Simulation summary

Formula  Symmetry  Case  Theory  Remark  Highest stable q [e]  Most negative stable charge state [e]
rutile SnO2  P42/mnm  Al on Sn's site next to a vacancy of O  HSE06  shallow levels aren't counted  2  1